{"formula": "CsRbBr2F2", "sg": "I4mm", "case": "(100) surface, 6.2 Å film", "xc": "HSEsol+SOC", "electron affinity [eV]": 3.00}
{"formula": "BiSbSeTe2", "case": "sheet", "xc": "r2SCAN", "electron affinity [eV]": 4.40}
{"formula": "tetragonal Al2CaTe4", "sg": "P4/nbm", "case": "(100) facet, 4.0 Å thin film", "xc": "HSE03", "electron affinity [eV]": 3.27}
{"formula": "monoclinic GeN4Si2", "sg": "P2_1/m", "case": "(010) facet, 4.4 Å thin film", "xc": "HSE06", "electron affinity [eV]": 4.82}
{"formula": "KCO2H", "sg": "Cmcm", "case": "(100) surface, 11.7 Å film", "xc": "PBEsol", "electron affinity [eV]": 2.60}
{"formula": "tetragonal Br5Cs2FRe", "sg": "I4mm", "case": "(100) facet, 7.5 Å thin film", "xc": "r²SCAN+D3(BJ)", "remark": "not the ground state", "electron affinity [eV]": 4.11}
{"formula": "rhombohedral Cd3STe3Zn", "sg": "R3m", "case": "(11-20) facet, 4.4 Å thin film", "xc": "HSE06", "electron affinity [eV]": 3.15}
{"formula": "YScN2", "sg": "I41/amd", "case": "(001) surface, 13.9 Å film", "xc": "HISS", "electron affinity [eV]": 2.43}
{"formula": "FrGaSSe", "sg": "P-1", "case": "(100) surface, 5.5 Å film", "xc": "r2SCAN", "electron affinity [eV]": 1.92}
{"formula": "trigonal RbSTl", "sg": "P3m1", "case": "(11-20) facet, 10.7 Å thin film", "xc": "HSE06", "electron affinity [eV]": 1.94}
{"formula": "orthorhombic BaO3Sr2", "sg": "Immm", "case": "(100) facet, 7.4 Å thin film", "xc": "HSE06", "electron affinity [eV]": 0.94}
{"formula": "monoclinic As5BGa2In2", "sg": "Cm", "case": "(010) facet, 5.9 Å thin film", "xc": "HSEsol", "electron affinity [eV]": 4.67}
{"formula": "MgHgS2", "case": "(010) film, about 9 Å thick (on the ordered crystal's own axes), with Zn for the outermost Hg", "xc": "PBEsol+U", "electron affinity [eV]": 4.17}
{"formula": "chalcopyrite BeGeN2", "case": "(110) facet, 8.9 Å thin film", "xc": "LDA", "electron affinity [eV]": 4.20}
{"formula": "tetragonal Hf2La2O5Se2", "sg": "I4/mmm", "case": "(101) facet, 12.0 Å thin film", "xc": "N12", "electron affinity [eV]": 2.39}
{"formula": "hexagonal thallium bromide", "sg": "P6_3/mmc", "case": "(11-20) facet, 11.2 Å thin film", "xc": "HSE06", "electron affinity [eV]": 2.65}
{"formula": "Li2MgZnN2", "sg": "R3m", "case": "(11-20) surface, 8.7 Å film", "xc": "SCAN+rVV10", "electron affinity [eV]": 2.79}
{"formula": "rhombohedral CaLaPTe", "sg": "R3m", "case": "(11-20) facet, 10.8 Å thin film", "xc": "HSE12", "electron affinity [eV]": 2.82}
{"formula": "monoclinic titanium disulfide", "sg": "C2/m", "case": "2D sheet, 3-layer slab", "xc": "r²SCAN-L", "electron affinity [eV]": 5.79}
{"formula": "tetragonal Po3Ra", "sg": "P4/mbm", "case": "(100) facet, 16.5 Å thin film", "xc": "BEEF-vdW", "electron affinity [eV]": 4.17}
{"formula": "BaZnOS", "sg": "P3m1", "case": "(11-20) surface, 6.0 Å film", "xc": "r2SCAN", "electron affinity [eV]": 1.69}
{"formula": "trigonal BaMnP2Se8", "sg": "P-3", "case": "(11-20) facet, 9.1 Å thin film", "xc": "HSE12s", "remark": "doubtful", "electron affinity [eV]": 5.62}
{"formula": "orthorhombic As2Ga2InSb", "sg": "Imm2", "case": "(100) facet, 4.2 Å thin film", "xc": "r2SCAN", "electron affinity [eV]": 3.70}
{"formula": "orthorhombic PRbS3", "sg": "Immm", "case": "(110) facet, 21.4 Å thin film", "xc": "TASK", "electron affinity [eV]": 2.59}
{"formula": "monoclinic Cd3HgSeTe3", "sg": "Cm", "case": "(010) facet, 4.5 Å thin film", "xc": "PBEsol", "electron affinity [eV]": 3.63}
{"formula": "monoclinic STeW", "sg": "Pm", "case": "2D sheet, 2-layer slab", "xc": "rVV10", "electron affinity [eV]": 3.97}
{"formula": "BaSeS", "sg": "Cmcm", "case": "sheet, 1 layer", "xc": "r²SCAN+D3(BJ)", "electron affinity [eV]": 3.18}
{"formula": "wurtzite boron phosphide", "case": "(10-10) facet, 13.8 Å thin film", "xc": "r²SCAN+D4", "electron affinity [eV]": 4.42}
{"formula": "monoclinic Cl4MgTl2", "sg": "C2/m", "case": "(010) facet, 9.5 Å thin film", "xc": "HISS", "electron affinity [eV]": 2.70}
{"formula": "monoclinic Bi2Sb4SeTe8", "sg": "Cm", "case": "2D sheet, 1 monolayer", "xc": "HSEsol", "remark": "doubtful", "electron affinity [eV]": 4.26}
{"formula": "monoclinic Se5Sn", "sg": "C2/m", "case": "2D sheet, 2-layer slab", "xc": "HSE06+D3", "electron affinity [eV]": 5.04}
{"formula": "monoclinic BrF2NaSn", "sg": "P2_1/m", "case": "(010) facet, 4.0 Å thin film", "xc": "PBEsol", "electron affinity [eV]": 2.00}